Calculated properties

Calculations on W$_{3}$Te$_{4}$ (P6$_{3}$/m) with PET-MAD-S 1.6 (machine-learned potential) yield a bulk modulus of 61 GPa.

With PBEsol, we obtain for Cd$_{3}$Mg$_{4}$S$_{6}$Se (R3m) an electron effective mass of 0.19 m_e.

Calculations on ThSi2-type erbium disilicide with HISS (remark: doubtful: it relaxed to a cell whose proportions differ from the given one's by over 8%) yield a volume of 19.6 Å³/atom.

With HSE06, we obtain for Cs$_{2}$K$_{2}$AuCl$_{3}$ (P4/mmm) a volume of 40.5 Å³/atom.